{"compound": "cubic FeOs", "space_group": "Pm-3m, cubic", "method": "r2SCAN", "net spin moment [μB/atom]": 0.0}
{"compound": "monoclinic SiH2F2", "space_group": "P2_1/c, monoclinic", "method": "r2SCAN+D3", "computed smallest valence-to-conduction band separation at the same k-point [eV]": 7.19}